Simulation summary

| compound | symmetry | method | result |
|---|---|---|---|
| Sb2Al3PAs4 | Imm2 | TASK | N(E) within ~0.2 eV of E_F 0.283 states/eV per atom |
| TiCr2AlC2 | P63/mmc | HSE06 | N(E) within ~0.4 eV of E_F 0.260 states/eV per atom; spin polarization near the Fermi level 17.99 %; maximum spin magnetic moment on a single atom 2.142 μB |